| formula | method | remark | result |
|---|---|---|---|
| film of Ru$_3$Ga on amorphous HfO$_2$ | r2SCAN | a learned potential made the glass | electrode work function (WF) after interface cleavage 4.478 eV; ideal work of separation with unrelaxed surfaces 1.414 J m⁻² |
| YPt$_3$ contact on InGaP$_2$(001) | r2SCAN | - | interfacial energy 0.02 J m⁻² |